DFT results

Compound & Symmetry & Case & Method & Workfunction [eV] \\
\hline
Ba4SnP & P4/mmm & (101) surface, 13.7 Å film & r2SCAN+SOC & 1.67 \\
Ba-Rh-Cu compound BaRhCu$_2$ & R3m, no. 160 & (11-20) facet, 8.6 Å slab & hybrid DFT (HSE06) & 2.87 \\
BiSb$_3$S$_3$Te$_3$ & - & Sn at the Bi position in a sheet, sublattice concentration 1/4 & DFT (LDA) & 5.19 \\
MgLaRhSi$_2$ (magnesium lanthanum rhodium silicide) & I-4m2, no. 119 & (100) facet, 4.1 Å slab & r2SCAN+SOC & 2.92 \\
TiVO$_4$ (titanium vanadium oxide) & P2$_1$/m, no. 11 & (010) facet, 11.0 Å slab & DFT-PBEsol & 4.86 \\
Sc4RhNi2 & R-3m & (0001) surface, 14.4 Å film & TASK & 2.14 \\
Mg-Sc-Sn compound Mg$_2$ScSn$_3$ & Cmmm, no. 65 & (010) facet, 21.4 Å slab & DFT (LDA) & 3.99 \\
Ti$_4$Nb$_2$CN$_5$ & C2/m, no. 12 & (100) facet, 4.5 Å slab & HSEsol & 3.02 \\